DFT results

| Formula | Space group | System | Method | Remark | Result |
|---|---|---|---|---|---|
| the gas-phase dissociative ionization e⁻ + BCl2(NHtBu) → BCl(NHtBu)⁺ + Cl + 2 e⁻ | - | - | r2SCAN-D4//ωB97X-D3(BJ) | not checked against measurements | thermochemical threshold energy at 0 K 11.31 eV |
| LaSi2 | I41/amd | La on Si's site paired with one Si vacancy | RPBE | the same calculation in r2SCAN missed its lab check on diffusion in compounds | effective formation energy (stoichiometric crystal at 300 °C) 4.11 eV |
| clean TiC(100) | - | reaction SiMe3(NMe2) → SiMe3* + NMe2* (SiMe3(NMe2) = (dimethylamino)trimethylsilane), A = 1.21 nm², P = 10 Pa | transition-state theory on r2SCAN+rVV10 | this method missed its lab check on sticking probabilities | Arrhenius activation energy of the reaction from the adsorbed state (250 °C) 1.42 eV; log10 of the prefactor of the reaction from the adsorbed state in s⁻¹ (250 °C) 10.8; log10 of the rate constant of the reaction from the adsorbed state in s⁻¹ (250 °C) -2.9; log10 of the reverse rate constant in s⁻¹ (250 °C) -2.0; log10 of the forward rate per site in s⁻¹, ignoring the reverse reaction (250 °C) -8.1 |
| decomposition of surface-bound CO2 to surface-bound CO and O on Mo(110) already carrying 6.2 O adatoms per nm² | - | slab cell with a surface area of 1.12 nm² | optB88-vdW//rev-vdW-DF2 | the same calculation in rev-vdW-DF2 missed its lab check on clean surfaces' barriers; the layer rearranges into a higher form than its reference, and a lower one may exist; any barrier to entering the layer is left out | energy of the transition state relative to the gas-phase reactant -0.60 eV |